Computed values

Crystal	Symmetry	Case	Functional	Remark	Result
surface reaction SiH₃N(CH₃)₂* → SiH₂N(CH₃)₂* + H* on silicon-terminated CoSi₂(111) precovered with 0.7 iPr-dad/nm²	-	1.49 nm² cell, iPr-dad: 1,4-diisopropyl-1,4-diazabutadiene	harmonic transition-state theory on rev-vdW-DF2	this method missed its lab check on clean surfaces' barriers; any barrier to entering the layer is left out; the saddle is mainly another motion than the bond's breaking; may be too fast, as any rise to the separated fragments isn't counted	log10 of the reactive uptake coefficient at 300 °C, excluding site blocking by the layer -2.4
Nb₄N₃	I4/mmm, no. 139	Pt replacing N (Pt_N), the lowest of the inequivalent sites	r2SCAN	-	Pt Bader charge -1.56 e; local magnetic moment on Pt 0 μB; V_rel 16.8 Å^3; shortest Pt-Nb interatomic distance 2.44 Å; shortest Pt-N interatomic distance 3.10 Å
Ti₂CN	I4₁/amd, no. 141	diffusion of the Ta_Ti-V_Ti complex, an ordered alloy	RPBE on r²SCAN geometries	the same calculation in r2SCAN missed its lab check	activation energy for diffusion with a frozen-in vacancy concentration 4.41 eV
clean MgO(100)	-	surface O atom (bonded to 4 Mg, and to Si of the adsorbate; 0.6 Å above the adsorbate-free surface's top heavy atom) beside intact adsorbed SiHCl3, coverage 0.71 per nm²	r²SCAN ΔSCF on r²SCAN+rVV10 geometries	its lab check passed, but had no case like this; a bond of the surface opens	O 1s binding energy (referenced to the vacuum level of the adsorbate-free surface, calibrated to one measured line) 535.96 eV; O 1s chemical shift referenced to the substrate's own O 1s line 2.09 eV; ΔBE_initial(O 1s) vs. substrate peak 2.12 eV; relaxation contribution to the O 1s chemical shift with respect to the substrate peak -0.03 eV
extra oxygen atom in an interstitial position near the SiO₂/SiC(112̄0) boundary (4H polytype)	-	7.4 Å into the 4H-SiC from interface 2, bonded to 1 C + 2 Si at charge +2, bonded to 4 Si at charge -2	HISS	one site in one model; one charge is only metastable; the same calculation in HSE06 missed its lab check	thermodynamic charge-state transition energy (+2/+1) measured from the valence band top of 4H-SiC -0.25 eV; thermodynamic charge-state transition energy (0/-1) measured from the valence band top of 4H-SiC 4.04 eV
interstitial H near the interface of Al2SiO5 on GaN(0001)	-	3.3 Å into the amorphous Al2SiO5 from interface 2, the N face, (000-1), of GaN against Al2SiO5, bonded to 1 O at charge +1, bonded to 2 Al at charge -1, Fermi level at the VBM of GaN, against H2 molecules	r2SCAN	one site in one model; includes a wider rearrangement of the stack; not converged with the cell's size; not checked against measurements	E_form(q = -1) 2.69 eV
CHCHCHCHCHCHO(a) → CHCHCCHCHCHO(a) + H(a) on the Rh(100) facet	-	-	r²SCAN+rVV10//rev-vdW-DF2	the same calculation in rev-vdW-DF2 missed its lab check	forward barrier Ea,fwd, referenced to the adsorbed reactant 0.43 eV
gas-phase ligand exchange Sn(N(CH₃)₂)4 + SiH₂Cl₂ → Sn(N(CH₃)₂)3Cl + SiH₂ClN(CH₃)₂	-	-	ωB97X-D3(BJ)	-	entropy of the singlet transition state relative to the separated reactants at 298 K and 1 bar -202.0 J/(mol K); ZPE correction to the singlet barrier height measured from the isolated reactants 11.8 kJ/mol
NH-decorated O vacancy near the interface of orthorhombic Hf₀.₅Zr₀.₅O₂(100) on an amorphous Al₂O₃ layer	-	0.0 Å into the amorphous Al2O3 from interface 1	r2SCAN	one site in one model; this method missed its lab check	N–H separation at charge state 0 1.026 Å; harmonic N–H stretching wavenumber in charge state 0 3266 cm-1; anharmonic N-H stretch LVM frequency, charge state 0 3053 cm-1; harmonic ν̃(N–D) for defect charge 0 2386 cm-1; anharmonic N-D stretch wavenumber at charge state 0 2273 cm-1
a-In-Ga-O (cation ratio In:Ga = 1:5)	-	O atom (bonded to 3 Ga; 3.17 Å from the defect) at interstitial H (charge -1; as a hydroxyl; nearest metals Ga at 2.4 Å, In at 2.6 Å, Ga at 2.7 Å, Ga at 2.9 Å and Ga at 2.9 Å)	HSE06 on r²SCAN geometries	such values missed their lab check; a learned potential made the glass; metals trap two of the electrons, and in HSE06 such forms are almost never as stable as charge +1	¹⁷O quadrupole coupling constant (C_Q) 7.19 MHz
adsorbed tungsten cluster of 2 atoms on clean NiAl(110)	-	lowest flat-lying form	r²SCAN+rVV10	-	minimum W–W distance within the cluster 2.22 Å; d_min(Ni_surf) 2.40 Å; Bader net charge on the supported cluster (positive = electron-deficient) -0.85 e; Hirshfeld-partitioned net spin moment on the supported cluster 0.0 μB; adhesion energy relative to the free cluster frozen in its supported geometry (positive = bound) 6.35 eV
interstitial H in a non-crystalline In-Ga-Sn mixed oxide (In:Ga:Sn = 1:1:1 by moles of metal)	-	Fermi level at the conduction band minimum, against ½H2	HISS	a learned potential made the glass; not checked against measurements; some of its traps are shallow in r2SCAN, and may ionise in a larger cell	site-to-site standard deviation of the formation energy in charge state -1 0.46 eV
NaCl-type MgO supercell (16 f.u.) with 1 B and 1 Li substituting for Mg	-	lowest arrangement found, stress-free, space group Cm, pseudocubic axes a ≤ b ≤ c, single domain at 0 K and fixed strain	LDA	the same calculation in r2SCAN+rVV10 missed its lab check; r2SCAN+rVV10 misses the rise in permittivity seen in real (Be,Mg)O films	avg. static dielectric constant κ 9.59; static dielectric constant along a 9.39; static permittivity εb 9.39; static dielectric tensor component εcc 9.99
the aqueous cleavage of the Si-N bond of Si(NH2)2(OH)-NH2 (a cluster model of silicon nitride) by two HF	-	3 further explicit waters, etchant at 1 mol/L, its parts already together, a second alternative to the lowest path found, associative path	ωB97M-V/SMD//B3LYP-D4	this method missed its lab check; ωB97M-V's Si-N barriers are far below those from measured etch rates	activation free energy at 25 °C (largest rise from the reactants or any earlier minimum) 47.6 kJ/mol
a 6-atom Nb cluster on bare Si(100), with buckled dimers (p(2×2))	-	lowest flat-lying form	r²SCAN+rVV10	an atom lies within the surface; the program warned about an electronic state; the flat form isn't level	minimum Nb–Nb distance within the cluster 2.53 Å; d_min(Si_surf) 2.47 Å; Bader net charge on the supported cluster (positive = electron-deficient) 3.34 e; Hirshfeld-partitioned net spin moment on the supported cluster 0.1 μB; adhesion energy relative to the free cluster frozen in its supported geometry (positive = bound) 19.32 eV
Si–N bond breaking mediated by two HF in the SiCN model compound Si(CH₃)(NH₂)₂-NHSiH₃ in water	-	3 further explicit waters, etchant at 1 mol/L, its parts already together, associative path	LC-ωPBE-D3(BJ)/SMD//B3LYP-D4	this method missed its lab check; the change with temperature is unreliable; probably overstates the barrier, as another protonated group would leave first; ωB97M-V's Si-N barriers are far below those from measured etch rates	decadic logarithm of the Eyring–Polanyi rate per bond in s⁻¹ at 80 °C with the pre-formed etchant complex at 1 mol dm⁻³ 5.7